{"formula": "N6Sr", "sg": "P21/m", "case": "uniaxially strained by +1.5% along [100], zero transverse strain", "xc": "DFT-r2SCAN", "median energy of the optical transitions [eV]": 6.165, "energy relative to the unstrained cell [meV/atom]": 0.518, "uniaxial stress, positive in tension [GPa]": 1.240}
{"formula": "In2LaPdSi", "sg": "I4mm", "case": "applied [001]–[100] shear of +5.4%", "xc": "DFT-PBEsol", "density of states within about 0.2 eV of the Fermi level [states/eV per atom]": 0.298, "energy relative to the unstrained cell [meV/atom]": 9.013, "shear stress [GPa]": 2.450}